Simulation summary

formula, system, theory, remark, "log10 of the forward rate constant in s⁻¹ (200 °C, per site at unit coverages)", "log10 of the forward rate constant in s⁻¹ (300 °C, per site at unit coverages)", "log10 of the forward rate constant in s⁻¹ (400 °C, per site at unit coverages)"
reaction MoO2(acac)2* + O* → MoO2(CH3C(O)CC(CH3)O)(acac)* + OH* on Mo(110) precovered with 4.6 O per nm², "1.75 nm² cell, acac: acetylacetonate", harmonic transition-state theory on RPBE//rev-vdW-DF2, "may be too fast, as any rise to the separated fragments isn't counted", -0.1, 2.3, 3.9